Q: What does HISS give for an As dangling bond (backed by one As, one Ga and one In) with added O near the interface of Al2O3 on As-terminated In0.5Ga0.5As(001) (0.9 Å into the In0.5Ga0.5As from interface 1, the upper As-terminated (001) face of In0.5Ga0.5As against Al2O3) (remark: one site in one model; shallow levels aren't counted; a lower structure may be missing; the passivant also bonds to other atoms; the passivant doesn't stay bonded at the defect; the defect moves or rebonds away from this site)?
A: The stable charge state q at EF = EV (In0.5Ga0.5As) is -1 e and the lowest-energy charge state with the Fermi level at the In0.5Ga0.5As CBM is -3 e.